Relaxed structures from a DFT study of interstitial H near the interface of amorphous SiO2 on β-Ga2O3(010)

They can include metastable forms and reference structures, such as a clean host or a free molecule. Learned potentials proposed many of the starting structures, and made any amorphous part.

A periodic cell (Ga64HO176Si40, charge -1), relaxed in r2SCAN:
281
Lattice="12.2476 0 0 -2.7362 11.2917 0 0 0 24.9266" pbc="T T T"
O 1.334 3.184 0.182
O 8.793 5.109 0.389
Ga 9.861 6.728 0.385
O 9.934 2.719 0.505
O 7.682 10.478 0.499
Ga 4.117 0.799 0.643
Ga 6.798 5.053 0.602
Ga 0.231 4.544 0.65
O 4.587 6.997 0.709
O 6.129 1.31 0.817
O 5.302 4.141 0.782
O 8.437 8.04 0.78
O 0.357 8.751 0.801
O 3.981 9.633 0.833
Ga -2.043 11.019 0.801
O 1.086 6.128 0.907
O 2.249 0.655 0.974
Ga 5.598 10.343 0.974
Ga 2.847 6.481 1.142
O -1.5 6.802 2.024
Ga 0.367 7.521 2.142
O -0.717 4.119 2.213
O -2.214 9.776 2.246
O 0.027 1.097 2.261
Ga 4.425 3.827 2.275
O 6.926 5.907 2.315
Ga 2.932 9.571 2.262
O 1.747 10.929 2.338
Ga 7.103 1.53 2.39
Ga 1.831 1.745 2.398
O 3.761 2.12 2.388
O 7.819 3.235 2.38
Ga 9.748 3.398 2.394
O 3.167 5.185 2.439
Ga 5.646 7.215 2.363
O 6.348 8.931 2.375
O 8.385 0.197 2.489
O 2.394 7.76 2.462
Ga 8.31 9.066 2.469
Ga 11.263 0.876 3.729
O 9.241 4.813 3.747
Ga 9.877 6.562 3.667
Ga -1.093 9.954 3.713
Ga 4.271 0.715 3.84
O 10.022 2.241 3.826
O 1.531 2.966 3.817
Ga 0.29 4.306 3.762
Ga 7.221 4.572 3.763
O 0.042 8.518 3.758
O 2.277 0.41 3.894
O 6.108 1.3 3.903
O 5.392 4.002 3.876
O 0.882 6.052 3.866
O 4.705 6.952 3.899
O 8.592 7.866 3.858
O 3.973 9.658 3.854
Ga 5.807 10.22 3.924
O 7.827 10.427 3.88
Ga 2.855 6.328 3.963
O -0.052 1.094 5.326
Ga 1.775 1.718 5.312
O 7.742 3.192 5.343
Ga 9.715 3.432 5.334
O -0.704 4.044 5.295
O 7.001 5.706 5.346
O -1.458 6.729 5.274
Ga 0.367 7.36 5.312
O -2.053 9.705 5.31
O 8.343 0.074 5.447
Ga 7.124 1.441 5.417
O 3.763 1.989 5.39
Ga 4.39 3.754 5.408
O 3.144 5.112 5.431
Ga 5.761 7.056 5.412
O 2.355 7.631 5.403
O 6.339 8.838 5.381
Ga 8.356 9.096 5.363
Ga 2.966 9.4 5.355
O 1.724 10.747 5.374
Ga 11.19 0.851 6.833
O 9.953 2.191 6.807
O 1.545 2.883 6.815
Ga 0.321 4.243 6.798
Ga 7.216 4.488 6.849
O 9.22 4.72 6.81
Ga 9.775 6.496 6.799
O 8.568 7.878 6.827
Ga -1.056 9.873 6.847
O 2.284 0.357 6.894
Ga 4.254 0.618 6.888
O 6.076 1.196 6.913
O 0.895 5.996 6.893
O 0.126 8.477 6.887
O 3.946 9.558 6.915
Ga 5.802 10.117 6.894
O 7.832 10.389 6.881
O 5.368 3.918 6.972
Ga 2.906 6.27 6.951
O 4.77 6.851 6.95
Ga 1.769 1.681 8.27
O 7.729 3.081 8.325
Ga 9.734 3.327 8.303
O -0.682 3.943 8.303
Ga 8.332 9.069 8.324
O 8.302 0.035 8.409
O -0.029 0.985 8.367
O 7.091 5.671 8.384
O -1.501 6.63 8.371
Ga 0.343 7.235 8.406
O 2.337 7.579 8.42
O 6.315 8.81 8.396
Ga 2.929 9.348 8.441
O -2.064 9.623 8.38
Ga 7.044 1.364 8.46
O 3.748 1.984 8.465
O 3.132 5.072 8.458
Ga 5.813 6.996 8.488
O 1.706 10.725 8.468
Ga 4.432 3.771 8.599
O 9.318 4.559 9.745
O 8.505 7.79 9.748
O 10.073 2.085 9.821
O 1.437 2.751 9.802
Ga 0.274 4.163 9.832
Ga 5.773 10.125 9.843
Ga 4.187 0.685 9.945
Ga 11.255 0.735 9.919
Ga 7.353 4.361 9.867
O 0.876 5.884 9.93
Ga 9.711 6.383 9.873
Ga -1.084 9.693 9.935
O 7.805 10.345 9.873
O 2.263 0.175 9.97
O 6.008 1.196 9.988
Ga 2.879 6.286 9.956
O 4.775 6.879 9.989
O -0.068 8.212 10.009
O 3.914 9.6 9.969
O 5.507 4.104 10.078
O 7.849 3.101 11.229
Ga 1.761 1.619 11.252
Ga 9.721 3.186 11.289
O 3.469 5.054 11.342
O 2.37 7.532 11.325
Ga 8.108 8.76 11.277
O 3.605 1.85 11.407
O -0.649 3.795 11.42
Ga 5.291 5.745 11.366
O 7.222 5.716 11.392
O 9.898 9.569 11.379
O 8.144 0.12 11.461
Ga 6.976 1.554 11.534
O 6.278 9.143 11.49
O 0.049 0.815 11.584
Ga 0.57 7.127 11.631
Ga 3.04 9.193 11.571
O 9.847 6.161 11.686
O 1.587 10.35 11.833
Ga 3.456 3.497 12.174
O 1.646 3.133 12.543
Si 8.409 6.252 12.467
Si -2.269 10.757 12.48
Si 5.535 10.172 12.553
O -0.08 8.455 12.714
Si 0.3 4.104 12.769
O 0.598 5.654 12.767
O 8.127 7.785 12.816
O 9.805 2.305 12.887
O -0.729 11.041 12.878
O 5.913 1.55 12.972
O 4.13 9.561 12.969
Si 0.511 9.905 12.992
O 5.06 6.259 13.131
O 4.597 3.748 13.736
O 9.007 10.437 13.686
O 8.497 5.326 13.785
O 6.404 10.669 13.794
O -0.386 3.443 14.07
Si 5.743 2.542 14.184
Si 10.514 2.558 14.296
Si 4.537 5.393 14.344
O 1.003 9.941 14.537
O 7.081 3.302 14.567
Si 7.757 10.875 14.637
O 2.987 5.493 14.844
O 10.771 1.122 15.026
Si 8.289 4.283 14.992
O 9.595 3.417 15.303
O 5.118 1.787 15.442
O 5.532 5.507 15.589
O 1.251 7.447 15.615
Si 1.197 9.067 15.882
O 7.64 9.906 15.905
Si 2.283 6.276 16.101
O 7.934 5.003 16.385
O 5.102 9.13 16.442
O 2.605 9.506 16.539
O 7.088 7.43 16.583
Si 6.636 5.899 16.707
O 3.535 7.042 16.795
Si 6.666 8.967 16.785
Si 4.683 1.968 16.974
O 0.088 9.432 17.003
O 3.171 1.415 17.062
O 1.575 5.233 17.149
Si 3.773 8.603 17.175
O 4.728 3.534 17.405
O 5.662 1.16 17.975
O 0.84 1.885 18.239
O 6.108 5.563 18.203
O 6.728 9.37 18.326
O 10.576 2.296 18.422
O 8.717 11.068 18.416
Si 2.345 1.367 18.451
O 8.023 2.063 18.593
Si -0.019 9.659 18.61
Si 1.072 5.463 18.704
Si 5.261 4.301 18.75
O -0.54 5.442 18.829
O 3.72 8.612 18.803
Si 11.748 1.298 18.898
O 1.619 6.946 19
O -0.485 11.152 18.973
O -1.138 8.636 19.117
Si 6.56 1.727 19.207
Si 9.3 2.764 19.297
Si 7.768 10.077 19.302
O 9.379 4.37 19.448
O 1.358 9.452 19.435
O 3.109 2.308 19.507
Si 2.374 8.211 19.64
O 6.047 3.208 19.651
O 4.066 4.786 19.711
O 1.587 4.405 19.834
Si 10.562 5.349 19.977
O 8.62 8.925 19.986
Si 2.982 3.715 20.311
O 9.854 6.742 20.303
Si 10.063 8.328 20.292
O 6.488 0.674 20.417
O 6.963 10.909 20.419
O 11.737 1.23 20.534
O 9.346 2.179 20.803
Si 10.267 0.915 21.233
O 2.639 7.826 21.173
O -0.962 4.925 21.37
O -1.664 8.955 21.683
O 4.266 0.856 21.825
Si 5.793 0.322 21.853
O 3.259 3.345 21.858
O 3.337 10.048 22.176
Si 3.163 8.481 22.556
O 10.207 0.66 22.769
Si 3.467 1.945 22.768
Si 11.151 4.28 22.827
O -0.091 3.029 22.872
O 4.504 7.628 22.93
O 6.579 1.19 22.958
O 1.934 1.443 23.018
O 9.59 3.812 22.988
O 8.377 8.93 23.126
Si 10.047 8.825 23.204
H 0.122 9.084 23.152
O 10.348 7.328 23.715
O 2.221 8.19 23.844
Si 0.827 2.18 23.912
O 6.547 6.24 24.125
O 4.143 2.138 24.19
O -0.889 5.066 24.24
Si 5.413 7.346 24.21
Si 0.979 9.226 24.327
O -1.854 9.929 24.286
Si 7.047 1.544 24.421
O 7.529 3.122 24.392
O 1.598 10.691 24.402
Ga 10.259 0.947 24.529
Si 9.036 3.714 24.479
O 6.154 8.793 24.506
O -0.148 1.079 24.607
Si 7.764 9.042 24.584
O 8.376 0.626 24.76

A periodic cell (Ga64HO176Si40, charge -1), relaxed in r2SCAN:
281
Lattice="12.2476 0 0 -2.7362 11.2917 0 0 0 24.9266" pbc="T T T"
O 1.162 3.184 0.183
O 9.981 2.678 0.409
O 8.774 5.058 0.501
Ga 6.809 5.217 0.621
O 7.932 10.506 0.599
Ga 4.053 0.893 0.671
O 6.161 1.362 0.762
O 5.434 4.151 0.797
Ga 9.734 6.681 0.778
O 3.887 9.604 0.776
O 4.841 7.147 0.869
O 8.4 8.033 0.938
O 2.123 0.712 0.982
O 0.461 8.671 0.957
Ga 5.482 10.336 0.997
H 0.512 5.931 1.103
Ga 3.094 6.476 1.078
Ga -2.267 11.242 1.094
Ga 1.716 2.153 2.096
Ga 4.455 3.888 2.243
O -0.966 4.226 2.227
Ga 2.815 9.551 2.209
O -0.103 1.285 2.282
O 3.686 2.217 2.265
O -1.579 6.937 2.313
Ga 0.334 7.469 2.33
O -2.221 9.832 2.306
O 1.726 11 2.316
Ga 7.054 1.577 2.376
O 7.813 3.256 2.407
Ga 9.698 3.408 2.439
O 3.16 5.206 2.444
O 6.999 5.965 2.382
O 2.384 7.669 2.386
O 6.335 9.043 2.401
O 8.307 0.214 2.482
Ga 5.754 7.291 2.504
Ga 8.279 9.165 2.58
Ga 0.112 4.387 3.65
O 1.443 3.091 3.701
Ga 4.185 0.754 3.829
Ga 11.191 0.974 3.79
Ga 7.193 4.599 3.821
O 0.814 6.122 3.827
O 3.894 9.664 3.805
Ga -1.075 10.024 3.796
O 2.243 0.473 3.904
O 6.035 1.359 3.879
O 9.887 2.245 3.905
O 5.368 4.051 3.872
O 9.134 4.86 3.913
Ga 2.834 6.351 3.949
Ga 9.758 6.594 3.882
O 4.701 6.992 3.947
O 0.095 8.616 3.86
Ga 5.729 10.279 3.943
O 7.794 10.516 3.93
O 8.496 7.94 3.959
Ga 1.733 1.83 5.194
O -0.072 1.165 5.338
O 3.713 2.059 5.346
O -0.753 4.1 5.28
Ga 2.925 9.442 5.346
Ga 7.039 1.493 5.408
O 7.666 3.234 5.398
Ga 9.658 3.495 5.37
Ga 4.358 3.811 5.407
O 3.109 5.165 5.434
O 6.944 5.757 5.402
O -1.487 6.806 5.402
Ga 0.347 7.421 5.393
O 2.33 7.663 5.4
O 6.282 8.905 5.412
Ga 8.31 9.175 5.444
O -2.084 9.75 5.361
O 1.697 10.801 5.371
O 8.247 0.112 5.456
Ga 5.722 7.112 5.479
Ga 11.169 0.914 6.849
O 9.916 2.237 6.83
O 1.516 2.942 6.756
Ga 0.282 4.298 6.766
O 2.266 0.4 6.921
Ga 4.206 0.648 6.889
O 6.015 1.248 6.921
Ga 7.17 4.528 6.886
O 9.178 4.769 6.867
O 0.864 6.052 6.9
Ga 9.724 6.547 6.906
O 8.516 7.932 6.893
O 3.897 9.596 6.918
Ga -1.083 9.928 6.902
Ga 5.747 10.171 6.918
O 7.79 10.455 6.909
O 5.318 3.967 6.983
Ga 2.874 6.311 6.968
O 4.726 6.902 7.001
O 0.114 8.541 6.959
Ga 1.737 1.758 8.221
O 7.692 3.119 8.349
Ga 9.712 3.372 8.324
O -0.696 3.984 8.293
O 8.252 0.072 8.43
O -0.044 1.03 8.374
O 7.056 5.711 8.417
O -1.521 6.673 8.445
O 2.31 7.619 8.446
O 6.28 8.86 8.426
Ga 8.293 9.125 8.387
O -2.097 9.66 8.428
Ga 6.999 1.406 8.461
O 3.711 2.033 8.464
O 3.089 5.11 8.474
Ga 5.79 7.045 8.523
Ga 0.323 7.279 8.461
Ga 2.904 9.389 8.464
O 1.685 10.767 8.479
Ga 4.394 3.817 8.609
O 10.059 2.121 9.832
O 1.414 2.781 9.79
Ga 0.254 4.199 9.828
O 9.298 4.589 9.773
O 8.476 7.824 9.797
Ga 4.154 0.735 9.93
Ga 11.245 0.773 9.933
Ga 7.329 4.383 9.887
O 0.853 5.919 9.944
Ga 9.683 6.415 9.935
Ga 5.747 10.17 9.878
O 7.776 10.394 9.891
O 2.251 0.187 10.014
O 5.981 1.228 9.997
Ga 2.848 6.327 9.978
O 4.742 6.922 10.009
O 3.885 9.639 10.001
Ga -1.109 9.721 9.98
O 5.474 4.135 10.089
O -0.087 8.248 10.068
Ga 1.74 1.644 11.241
O 7.826 3.121 11.246
Ga 9.702 3.215 11.306
Ga 8.092 8.77 11.342
O 3.587 1.877 11.401
O -0.663 3.823 11.421
O 3.445 5.098 11.359
O 7.209 5.741 11.382
Ga 5.275 5.771 11.354
O 2.346 7.565 11.354
O 9.868 9.591 11.419
O 8.133 0.139 11.499
Ga 6.958 1.57 11.54
O 6.273 9.175 11.525
O 0.036 0.838 11.607
Ga 3.014 9.226 11.611
O 9.825 6.172 11.737
Ga 0.55 7.167 11.679
O 1.567 10.359 11.922
Ga 3.439 3.523 12.154
O 1.632 3.159 12.532
Si 8.372 6.248 12.492
Si -2.289 10.784 12.517
Si 5.524 10.19 12.596
Si 0.287 4.126 12.77
O 0.581 5.676 12.783
O -0.107 8.468 12.788
O 9.794 2.324 12.897
O 8.095 7.776 12.868
O -0.755 11.055 12.935
O 5.903 1.538 12.979
O 4.121 9.57 13.003
O 5.106 6.297 13.113
Si 0.484 9.919 13.067
O 4.616 3.766 13.68
O 8.972 10.443 13.707
O 8.432 5.268 13.768
O 6.382 10.664 13.858
O -0.392 3.459 14.071
Si 5.716 2.534 14.183
Si 10.511 2.573 14.302
Si 4.561 5.4 14.289
O 7.069 3.233 14.639
O 0.96 9.964 14.621
Si 7.745 10.892 14.683
O 3.018 5.553 14.769
O 10.775 1.142 15.033
Si 8.266 4.255 15.004
O 9.593 3.424 15.318
O 5.002 1.796 15.404
O 5.531 5.411 15.548
O 1.304 7.471 15.649
Si 1.219 9.082 15.948
O 7.667 9.969 15.992
Si 2.388 6.326 16.062
O 7.938 5.034 16.37
O 6.973 7.44 16.369
Si 6.613 5.905 16.639
O 2.639 9.544 16.572
O 3.656 7.124 16.705
O 5.179 9.322 16.702
Si 6.741 8.955 16.845
Si 4.592 1.974 16.942
O 3.079 1.434 17.062
O 1.767 5.229 17.101
O 0.126 9.38 17.105
Si 3.814 8.659 17.225
O 4.696 3.535 17.377
O 5.532 1.121 17.943
O 6.094 5.592 18.142
O 10.53 1.804 18.326
O 0.834 1.789 18.359
O 7.071 9.003 18.407
Si 2.366 1.332 18.509
O 7.971 1.769 18.457
O -0.469 5.254 18.532
Si 1.139 5.406 18.608
O 8.979 10.76 18.612
Si 5.298 4.297 18.694
Si 0 9.603 18.711
O 3.703 8.557 18.839
Si 11.799 1.05 18.967
O 9.41 4.053 18.989
O 1.579 6.908 18.987
Si 6.504 1.652 19.128
Si 9.277 2.45 19.108
O -0.39 11.121 19.05
O -1.145 8.6 19.211
O 3.156 2.299 19.523
O 6.159 3.198 19.517
Si 7.944 9.823 19.46
Si 10.544 5.051 19.569
O 1.355 9.369 19.562
O 4.142 4.766 19.711
Si 2.379 8.123 19.682
O 1.64 4.392 19.778
O 9.789 6.447 19.822
Si 3.029 3.726 20.298
Si 10.108 7.95 20.284
O 6.398 0.672 20.39
O 8.734 8.771 20.374
O 7.007 10.738 20.403
O 11.701 1.128 20.596
O 9.282 2.037 20.686
O -1.077 4.479 20.939
Si 10.206 0.8 21.213
O 2.74 7.703 21.182
Si 5.73 0.329 21.836
O -1.496 7.967 21.755
O 4.228 0.913 21.858
O 3.267 3.401 21.857
O 3.193 10.048 22.109
Si -0.902 4.277 22.52
Si 2.965 8.512 22.569
O 10.066 0.563 22.753
Si 3.442 2.019 22.779
O -0.338 2.805 22.891
O 6.574 1.12 22.957
O 1.904 1.518 22.97
O 9.822 4.282 23.135
O 0.091 5.314 23.191
O 4.311 7.854 23.228
Si -1.796 8.37 23.277
O 8.92 9.008 23.436
O 1.671 8.364 23.513
O -0.759 9.503 23.754
Si 0.753 2.138 23.887
O 6.573 6.381 24.105
O 4.073 2.209 24.222
O 7.678 3.067 24.2
O 10.529 7.059 24.185
Si 5.45 7.51 24.284
Si 7.114 1.531 24.379
O 6.322 8.941 24.444
Si 0.735 9.343 24.447
O -0.112 0.888 24.502
Ga 10.256 0.957 24.488
Si 9.121 3.75 24.456
O 2.671 5.769 24.468
O 1.475 10.741 24.485
Ga 1.031 5.082 24.712
Si 7.937 9.082 24.686
O 8.4 0.551 24.775

A periodic cell (Ga64HO176Si40, charge -1), relaxed in r2SCAN:
281
Lattice="12.2476 0 0 -2.7362 11.2917 0 0 0 24.9266" pbc="T T T"
O 1.203 3.126 0.147
O 8.726 5.114 0.333
O 9.943 2.72 0.44
Ga 9.779 6.708 0.495
Ga 0.127 4.504 0.634
Ga 6.74 5.256 0.552
O 7.878 10.55 0.575
Ga 4.1 0.906 0.675
O 3.891 9.653 0.742
O 6.125 1.306 0.808
O 5.422 4.126 0.789
O 8.426 8.07 0.792
Ga 2.805 6.229 0.939
O 4.739 7.149 0.858
O 2.181 0.65 1.004
O 0.572 8.815 1
Ga 5.5 10.33 0.997
Ga -2.234 11.234 0.996
O 0.917 6.03 1.12
O -1.567 6.835 2.091
Ga 4.473 3.851 2.247
O -0.793 4.083 2.23
Ga 0.408 7.442 2.221
Ga 2.822 9.467 2.172
O -2.212 9.807 2.215
O -0.028 1.213 2.303
O 3.782 2.135 2.326
O 6.98 5.96 2.329
O 1.771 10.945 2.347
Ga 7.074 1.537 2.392
Ga 1.873 1.793 2.428
O 7.83 3.22 2.395
Ga 9.717 3.367 2.419
O 3.173 5.131 2.425
Ga 5.675 7.261 2.434
O 2.449 7.627 2.404
O 6.351 9.003 2.365
O 8.355 0.203 2.483
Ga 8.292 9.11 2.496
Ga 0.266 4.318 3.747
Ga 9.833 6.568 3.723
Ga -1.058 9.948 3.7
Ga 11.235 0.904 3.794
O 1.527 2.985 3.827
Ga 7.226 4.594 3.751
O 9.223 4.812 3.787
O 0.069 8.516 3.787
O 3.94 9.634 3.789
O 2.275 0.424 3.882
Ga 4.295 0.678 3.864
O 6.104 1.315 3.918
O 9.977 2.23 3.87
O 5.414 4.002 3.865
O 0.868 6.048 3.911
Ga 2.874 6.333 3.891
O 4.732 6.943 3.943
O 8.571 7.904 3.875
Ga 5.764 10.231 3.92
O 7.831 10.457 3.895
Ga 1.788 1.729 5.327
O -0.709 4.038 5.295
O -1.47 6.742 5.303
Ga 0.377 7.346 5.341
Ga 2.977 9.388 5.322
O -2.042 9.719 5.293
O 8.324 0.074 5.443
O -0.039 1.108 5.353
Ga 7.122 1.457 5.43
O 3.768 1.992 5.373
O 7.736 3.201 5.372
Ga 9.703 3.451 5.356
Ga 4.393 3.766 5.389
O 3.152 5.122 5.405
O 7.017 5.717 5.358
Ga 5.777 7.063 5.444
O 2.363 7.626 5.397
O 6.337 8.856 5.382
Ga 8.355 9.125 5.38
O 1.728 10.739 5.389
O 9.95 2.195 6.822
O 1.555 2.892 6.825
Ga 0.322 4.246 6.794
O 9.222 4.727 6.834
Ga 9.769 6.506 6.827
O 8.567 7.895 6.837
Ga -1.051 9.876 6.84
O 2.291 0.363 6.894
Ga 4.261 0.616 6.903
Ga 11.197 0.868 6.861
O 6.076 1.199 6.926
Ga 7.213 4.491 6.854
O 0.894 6 6.9
Ga 2.912 6.274 6.923
O 0.127 8.48 6.902
O 3.947 9.563 6.897
Ga 5.799 10.125 6.894
O 7.837 10.406 6.886
O 5.365 3.921 6.963
O 4.776 6.858 6.968
Ga 1.782 1.687 8.281
O 7.727 3.085 8.339
Ga 9.736 3.335 8.314
O -0.677 3.946 8.305
Ga 8.335 9.08 8.335
O 8.308 0.041 8.411
O -0.019 0.994 8.387
O 3.134 5.08 8.445
O 7.096 5.675 8.391
O -1.498 6.636 8.391
Ga 0.349 7.239 8.418
O 2.341 7.585 8.415
O 6.325 8.819 8.399
Ga 2.939 9.35 8.428
O -2.06 9.632 8.376
Ga 7.047 1.367 8.47
O 3.756 1.982 8.469
Ga 5.824 7.005 8.496
O 1.711 10.723 8.477
Ga 4.43 3.776 8.589
O 10.074 2.089 9.83
O 1.449 2.763 9.809
Ga 0.282 4.171 9.83
O 9.32 4.561 9.758
O 8.513 7.797 9.758
Ga 5.785 10.131 9.847
Ga 11.26 0.744 9.937
Ga 7.352 4.359 9.873
O 0.882 5.894 9.929
Ga 2.884 6.299 9.939
Ga 9.715 6.387 9.891
Ga -1.082 9.699 9.932
O 7.814 10.353 9.881
O 2.264 0.181 9.971
Ga 4.197 0.671 9.963
O 6.017 1.193 10
O 4.778 6.896 9.987
O -0.067 8.219 10.021
O 3.928 9.609 9.959
O 5.502 4.111 10.075
O 7.848 3.105 11.241
Ga 1.765 1.625 11.256
Ga 9.723 3.199 11.293
O 3.467 5.077 11.334
O 2.38 7.547 11.316
Ga 8.118 8.761 11.289
O 3.609 1.851 11.406
O -0.641 3.805 11.419
O 7.225 5.721 11.388
Ga 5.293 5.758 11.352
O 9.909 9.572 11.386
O 8.163 0.123 11.479
Ga 6.986 1.552 11.546
O 6.287 9.144 11.494
O 0.056 0.818 11.598
Ga 0.584 7.142 11.636
Ga 3.057 9.203 11.56
O 9.848 6.158 11.702
O 1.604 10.372 11.806
Ga 3.461 3.508 12.14
O 1.655 3.147 12.538
Si 8.405 6.249 12.473
Si -2.252 10.758 12.489
Si 5.551 10.169 12.564
O -0.043 8.476 12.729
Si 0.309 4.116 12.765
O 0.602 5.667 12.767
O 8.131 7.783 12.826
O 9.816 2.308 12.884
O -0.711 11.053 12.878
O 5.909 1.537 12.975
O 4.138 9.567 12.969
Si 0.542 9.932 12.984
O 5.073 6.294 13.109
O 4.614 3.768 13.685
O 9.031 10.431 13.699
O 8.482 5.31 13.783
O 6.427 10.636 13.816
O -0.376 3.452 14.066
Si 5.733 2.549 14.169
Si 10.529 2.561 14.29
Si 4.547 5.404 14.301
O 1.065 9.988 14.52
O 7.092 3.266 14.568
Si 7.782 10.873 14.65
O 3.008 5.536 14.816
O 10.791 1.125 15.017
Si 8.291 4.261 14.987
O 9.607 3.413 15.301
O 5.055 1.836 15.424
O 5.543 5.447 15.544
O 1.308 7.506 15.622
Si 1.271 9.128 15.873
O 7.694 9.939 15.948
Si 2.345 6.33 16.085
O 7.934 4.983 16.381
O 7.065 7.417 16.387
O 2.689 9.558 16.516
Si 6.637 5.898 16.643
O 5.201 9.247 16.621
O 3.616 7.101 16.753
Si 6.769 8.936 16.808
Si 4.626 2.036 16.954
O 0.17 9.513 16.995
O 3.108 1.506 17.06
O 1.647 5.273 17.125
Si 3.829 8.652 17.201
O 4.701 3.599 17.389
O 5.584 1.207 17.958
O 6.103 5.632 18.151
O 0.826 1.904 18.321
O 10.544 2.163 18.376
O 7.045 9.07 18.376
Si 2.348 1.421 18.484
O 7.985 2.032 18.502
O 8.803 10.992 18.453
Si 0.013 9.704 18.601
Si 5.267 4.368 18.717
O -0.518 5.394 18.747
Si 1.094 5.487 18.663
O 3.716 8.626 18.82
Si 11.745 1.241 18.92
O 1.589 6.987 18.961
O -1.151 8.686 19.031
O -0.43 11.197 18.991
Si 6.525 1.769 19.157
Si 9.273 2.689 19.219
O 9.393 4.293 19.334
Si 7.877 10.002 19.366
O 3.125 2.374 19.52
O 1.353 9.461 19.474
O 6.08 3.275 19.592
Si 2.372 8.213 19.647
O 4.092 4.852 19.703
O 1.608 4.466 19.822
Si 10.549 5.297 19.858
O 9.8 6.701 20.048
Si 10.148 8.25 20.246
Si 3.004 3.792 20.311
O 8.772 9.056 20.288
O 6.918 10.861 20.339
O 6.46 0.746 20.388
O 11.672 1.188 20.554
O 9.273 2.13 20.739
Si 10.179 0.866 21.197
O 2.68 7.782 21.156
O -1.028 4.921 21.297
O -1.38 8.565 21.651
Si 5.744 0.389 21.81
O 4.254 0.998 21.806
O 3.255 3.458 21.867
O 3.164 10.103 22.062
Si 2.897 8.587 22.549
O 10.08 0.61 22.737
Si 3.46 2.059 22.77
O -0.198 2.944 22.794
Si 11.1 4.248 22.751
O 1.936 1.502 22.948
O 9.53 3.828 22.932
O 6.576 1.134 22.965
O 4.207 7.894 23.233
Si -1.858 8.692 23.179
O 8.845 9.286 23.336
O 1.565 8.435 23.454
Si 0.783 2.163 23.828
O 10.335 7.247 23.834
O -0.841 9.679 23.945
O -0.885 5.014 24.15
O 6.458 6.412 24.051
O 4.09 2.237 24.213
O 7.534 3.061 24.343
Si 5.345 7.546 24.306
Si 7.054 1.507 24.415
Si 8.998 3.709 24.434
H 3.005 5.809 24.406
O 6.27 8.968 24.406
O 1.522 10.812 24.419
O -0.128 0.939 24.455
Ga 10.229 0.959 24.484
Si 0.728 9.444 24.466
Si 7.886 9.151 24.607
O 8.381 0.578 24.782
